Calculated properties

We ran r2SCAN+D3(BJ)-ATM on ScHfTaO6 in No. 102 and found that its E_form is -3.59 eV atom⁻¹. When a two-dimensional crystal of Sn2Te3 in No. 166 (1L) is calculated with r2SCAN+rVV10+SOC (remark: doubtful), the cleavage energy is 0.33 J m⁻². We ran r2SCAN meta-GGA on Po on the S site in Mg2OS in No. 59 (1/8 substitution) and found that its ΔE_sub is 3.13 eV. We ran HISS on UCuBi2(100) surface in No. 129 (film thickness 6.8 Å) (remark: not the ground state) and found that its net magnetization is 0.69 μB/atom. We ran mBEEF on NbIrNiZn in No. 119 (remark: doubtful: the average over energy may be far from the value at the Fermi level itself, and can even change the other way) and found that its N(E) within ~0.4 eV of E_F is 0.534 states/eV per atom. We ran SevenNet-0 (machine-learned potential) on BaAg2BSe4 in No. 121 and found that its V/N is 25.0 Å3/atom. When Ga on the As site (site 1 of 3) in CuGe3As4 in No. 31 (1/16 substitution) is calculated with HSE06 hybrid DFT, the N(E) within ~0.4 eV of E_F is 0.254 states/eV per atom. When the (11-20) surface of Sr2NiCu3Si2 in P3m1 (10.2 Å film) is calculated with r2SCAN meta-GGA, the surface energy γ is 1.12 J m⁻². We ran HSE06 hybrid DFT on Ga4SeS3Te2 in Cm and found that its formation energy referenced to the I41md phases of Ga2Se2Te and Ga2S2Te is 0.732 meV/atom. When Mg3La3AuIn2 in No. 189 is calculated with BLYP, the N(E) within ~0.2 eV of E_F is 0.913 states/eV per atom. When ordered In0.5Ga0.5S0.5Te0.5 in No. 164 is calculated with MACE-MPA-0+D3(BJ) (machine-learned potential), the E_form is -0.40 eV atom⁻¹. When TaW2 in No. 12 is calculated with OFR2 (remark: doubtful: it includes the strain energy of another functional's geometry), the E_form is -0.09 eV atom⁻¹.